DFT results

We ran rev-vdW-DF2 on the band of the Si-H stretch of SiH bonded to Ge and two Si (one mode per cell) at the reacting site after the step Si2H6(g) → Si2H5* + H* (at two bonded surface atoms (bare Ge and bare Ge)) on otherwise H-terminated Si(110) (1.3 nm² supercell) (remark: the product may have lower forms) and found that its harm. freq. is 2071 cm-1.

When the band of the umbrella of CH3 bonded to N (2 modes per cell) at the reacting site after the step O-H* + O-Hf(C5H5)(NMe2)2* → (O)2Hf(C5H5)(NMe2)* + HNMe2 (earlier: HfCp(NMe2)3 binds at O-H and loses NMe2 as HNMe2) on OH-terminated amorphous SiO2 (4.1 OH nm⁻²) (1.5 nm² supercell) is calculated with r2SCAN+rVV10 (remark: such values missed their lab check in r2SCAN+rVV10; one small patch, and a learned potential made the glass; the product may have lower forms), the intensity-weighted centroid of the harmonic frequencies is 1451 cm-1.

We ran ωB97X-D3(BJ) on gaseous WCl3⁺ (triplet, cation of: tungsten trichloride) (remark: a ground state's spin is unsure) and found that its harmonic frequency 1 of 6 (lowest to highest) is 40 cm-1, its harmonic frequency 2 of 6 (lowest to highest) is 50 cm-1, its harmonic frequency 3 of 6 (lowest to highest) is 110 cm-1, its harmonic frequency 4 of 6 (lowest to highest) is 465 cm-1, its harmonic frequency 5 of 6 (lowest to highest) is 469 cm-1 and its harmonic frequency 6 of 6 (lowest to highest) is 488 cm-1.

When substitutional C on the Al site next to substitutional Zn on the Al site in alpha-Al2O3 (charge 0, C1 symmetry, local vibrational mode: the 2nd highest of 3) is calculated with HSE06 at r2SCAN's lattice (remark: its lab check passed, but had no case like this), the harm. freq. is 1404 cm-1.

We ran r2SCAN+rVV10 on a gain peak (mostly the O-H stretch of hydrogen-bonded OH bonded to two Hf; the 2nd highest in wavenumber of 3 such) in the infrared difference spectrum (after less before, reacting groups only, field normal to the surface, 20 cm-1 line width) of the step (O)2HfCl2* + H2O → (O)2HfCl(OH)* + HCl (earlier: HfCl4 binds at O-H and loses Cl as HCl, then the grafted group loses Cl as HCl to another O-H) on hydroxylated (-111) surface of monoclinic HfO2 with 2.3 terminal OH/nm² and 2.3 bridging OH/nm² (1.3 nm² supercell) (remark: such values missed their lab check in r2SCAN+rVV10; the product may have lower forms) and found that its harm. freq. is 3152 cm-1.

When the band of the As-S stretch of S bonded to As and two Ga (mixed with the symmetric Ga-S stretch of S bonded to As and two Ga; one mode per cell) on GaAs(100)-(2×2), ending in As-S pairs (1.3 nm² cell) is calculated with rev-vdW-DF2, the harm. freq. is 289 cm-1.

We ran rev-vdW-DF2 on the band of the N-H stretch of weakly hydrogen-bonded NH bonded to Hf and Si (one mode per cell) at the reacting site after the step N-H* + Hf(NMe2)4 → N-Hf(NMe2)3* + HNMe2 on β-Si3N4(0001) with 6.0 NH2/nm² and 6.0 NH/nm² (1.5 nm² supercell) (remark: such values missed their lab check in r2SCAN+rVV10; the product may have lower forms) and found that its harm. freq. is 3415 cm-1.

We ran r2SCAN+rVV10 on a loss peak (mostly the Ge-H stretch of GeH bonded to three Ge) in the infrared difference spectrum (after less before, reacting groups only, field normal to the surface, 20 cm-1 line width) of the step SiH3* → SiH* + H2(g) (at two bonded surface atoms (Ge-SiH3 and Ge-H)) on otherwise H-terminated Ge(110) (1.4 nm² supercell) (remark: the product may have lower forms) and found that its harm. freq. is 2060 cm-1.

When a gain peak (mostly the antisymmetric Si-H stretch of SiH2 bonded to Si) in the infrared difference spectrum (after less before, reacting groups only, field normal to the surface, 20 cm-1 line width) of the step Si2H6(g) → Si2H5* + H* (at the two atoms of one dimer (bare Si and bare Si)) on clean Si0.75Ge0.25(001)-2×1 (2.4 nm² cell) is calculated with r2SCAN+rVV10 (remark: the product may have lower forms), the harm. freq. is 2216 cm-1.

When antisite C on the Si sublattice next to antisite C on the Si sublattice in 4H-SiC (4H polytype, charge +2, C1 symmetry, local vibrational mode: the highest of 4 found about its light atoms, mainly a stretch of C-C) is calculated with RPBE at r2SCAN's lattice (remark: the structure may be metastable in r2SCAN; the structure changed as it relaxed; further local modes may be missing), the harm. freq. is 1043 cm-1.

When gaseous GaOCl⁻ (doublet, anion of: chlorooxogallium) is calculated with ωB97X-D3(BJ), the harmonic frequency 1 of 3 (lowest to highest) is 152 cm-1, the harmonic frequency 2 of 3 (lowest to highest) is 278 cm-1 and the harmonic frequency 3 of 3 (lowest to highest) is 771 cm-1.

When substitutional O on the N site next to the H interstitial in GaN (charge 0, Cs symmetry, local vibrational mode: the 3rd highest of 4) is calculated with r2SCAN, the harm. freq. is 1128 cm-1 and the harmonic wavenumber with deuterium substituted for the hydrogen atom of the defect is 849 cm-1.

When gaseous LaOF⁺ (doublet, cation of: fluorooxolanthanum) is calculated with ωB97X-D3(BJ), the harmonic frequency 1 of 3 (lowest to highest) is 111 cm-1, the harmonic frequency 2 of 3 (lowest to highest) is 572 cm-1 and the harmonic frequency 3 of 3 (lowest to highest) is 609 cm-1.

We ran r2SCAN on substitutional C on the O site in monoclinic Ga2O3 (charge +4, at a 4-fold site of Ga and a 3-fold site of O, C1 symmetry, local vibrational mode: the 3rd highest of 3 found about its light atoms, mostly of atoms other than the defect's C) (remark: its lab check passed, but had no case like this; further local modes may be missing) and found that its harm. freq. is 1075 cm-1 and its harmonic frequency calculated in the 80-atom host supercell with one k-point is 1073 cm-1.

We ran rev-vdW-DF2 on the band of the Mo-Cl stretch of Cl bonded to Mo (one mode per cell) at the reacting site after the step N-H* + MoO2Cl2 → N-MoO2Cl* + HCl on AlN(10-10), with one NH2 on each top Al and one H on each top N (0.9 nm² cell) (remark: the product may have lower forms; less sure, as it couples to atoms that were held) and found that its harm. freq. is 305 cm-1.